Calculated properties

WMoSi4 [P4/mmm], (110) surface, 9.1 Å film by PBE -> mean NN distance 2.545 Å, slab thickness between the outermost nuclei 6.956 Å, minimum atomic pair distance r_min 2.516 Å
orthorhombic ordered Hg0.5Zn0.5O(110) slab [Cmmm], 12.2 Å thick by PBE -> mean NN distance 2.033 Å, slab thickness between the outermost nuclei 9.821 Å, minimum atomic pair distance r_min 1.963 Å
monoclinic VRuO4(010) slab [P21/c], 9.5 Å thick by LDA -> mean NN distance 1.847 Å, slab thickness between the outermost nuclei 8.566 Å, minimum atomic pair distance r_min 1.701 Å
rocksalt zirconium(III) nitride(001) slab [Fm-3m], 15.9 Å thick by r2SCAN -> mean NN distance 2.259 Å, slab thickness between the outermost nuclei 13.88 Å, minimum atomic pair distance r_min 2.176 Å
CdScInO4 [R3m], (11-20) surface, 8.7 Å film by PBE -> mean NN distance 2.096 Å, slab thickness between the outermost nuclei 7.471 Å, minimum atomic pair distance r_min 1.933 Å
trigonal InGaNAs(11-20) slab [P3m1], 7.4 Å thick by PBE -> mean NN distance 2.170 Å, slab thickness between the outermost nuclei 6.950 Å, minimum atomic pair distance r_min 1.924 Å
Mg2PtSi [P63/mmc], (10-10) surface, 3.7 Å film by LDA -> mean NN distance 2.374 Å, slab thickness between the outermost nuclei 2.724 Å, minimum atomic pair distance r_min 2.159 Å
tetragonal HfTiNbN3(110) slab [I4mm], 8.7 Å thick by PBEsol -> mean NN distance 2.105 Å, slab thickness between the outermost nuclei 6.994 Å, minimum atomic pair distance r_min 2.025 Å